Rb3TlNa2Li2Te4 (Fmm2) was studied in SCAN (remark: doubtful: it includes the strain energy of another functional's geometry), where its formation energy from the elements equals -1.04 eV per atom.

Ti3Ru (P4/mmm) was studied in PBEsol, where its formation energy from the elements equals -0.36 eV per atom.

CaYB2Se6 (R-3) was studied in WC (remark: doubtful: it includes the strain energy of another functional's geometry), where its formation energy from the elements equals -0.74 eV per atom.

Within revTPSS, half-Heusler ScAuSn (F-43m, No. 216) (remark: doubtful: it includes the strain energy of another functional's geometry) is found to have a formation energy from the elements of -0.77 eV per atom.

InAl3SbAs3 (P3m1, No. 156) was studied in PBEsol, where its formation energy from the elements equals -0.27 eV per atom.

Ti3Mo2Cu (P-3m1, No. 164) was studied in MACE-MPA-0 (machine-learned potential), where its formation energy from the elements equals -0.11 eV per atom.

Within LDA, HfSe3 (Cmcm, No. 63) (remark: doubtful: it includes the strain energy of another functional's geometry) is found to have a formation energy from the elements of -1.03 eV per atom.

NbZrVS6 (P3m1, No. 156) was studied in rev-vdW-DF2, where its formation energy from the elements equals -1.25 eV per atom.

BeZn2Se2Te (P3m1, No. 156) was studied in HSE06, where its formation energy from the elements equals -0.76 eV per atom.

Within optB88-vdW, Ta5Nb5Mn2 (Pmm2, No. 25) (Pmm2-ordered, unlike-pair fraction 34%) (remark: doubtful: it includes the strain energy of another functional's geometry) is found to have a formation energy from the elements of -0.02 eV per atom.

PbHgSSe (P3m1, No. 156) was studied in LDA, where its formation energy from the elements equals -0.22 eV per atom.

Al2NiCu2 (I4/mmm, No. 139) was studied in MS-PBEl (remark: doubtful: it includes the strain energy of another functional's geometry), where its formation energy from the elements equals -0.43 eV per atom.

NbRh2Al5 (Cm, No. 8) was studied in r2SCAN, where its formation energy from the elements equals -0.56 eV per atom.

BaHgSn (P63/mmc, No. 194) was studied in r2SCAN, where its formation energy from the elements equals -0.70 eV per atom.

HfPt7 (I4/mmm, No. 139) was studied in r2SCAN, where its formation energy from the elements equals -0.61 eV per atom.

MgAg2GeSe4 (Ama2, No. 40) was studied in r2SCAN+rVV10 (remark: doubtful: it includes the strain energy of another functional's geometry), where its formation energy from the elements equals -0.51 eV per atom.

NbSn4S6Se4 (P3m1, No. 156) was studied in r2SCAN+D3(BJ), where its formation energy from the elements equals -0.62 eV per atom.

Within MACE-MPA-0 (machine-learned potential), TaCu5 (P4/mmm, No. 123) is found to have a formation energy from the elements of 0.05 eV per atom.

Ta2GaGe (P63/mmc, No. 194) was studied in HSE06 (remark: doubtful: it includes the strain energy of another functional's geometry), where its formation energy from the elements equals 0.04 eV per atom.

Within r2SCAN, HfZrS3Te (P3m1, No. 156) (remark: doubtful: it includes the strain energy of another functional's geometry) is found to have a formation energy from the elements of -1.59 eV per atom.

Within r2SCAN, SrNiIrSn2 (P4/nmm) is found to have a formation energy from the elements of -0.48 eV per atom.

WNi4Ag3 (I4/mmm, No. 139) was studied in optB88-vdW (remark: doubtful: it includes the strain energy of another functional's geometry), where its formation energy from the elements equals 0.24 eV per atom.

Sn3Si3N8 (R3, No. 146) was studied in PET-OMat-S (machine-learned potential), where its formation energy from the elements equals -0.26 eV per atom.

Within PET-OMat-S (machine-learned potential), SrCoSn2Ge (I4mm, No. 107) is found to have a formation energy from the elements of -0.38 eV per atom.